First-principles data

In the lab, CsH (Fm-3m) shows a band gap of 4.4 eV (at zero pressure). Within HSE, caesium hydride (CsH) (space group Pm-3m) is found to have a computed bandgap of 3.6 eV. Within r²SCAN, Y2Zr3IrPt2 (space group Cmcm) is found to have an atomic volume of 21 Å³/atom.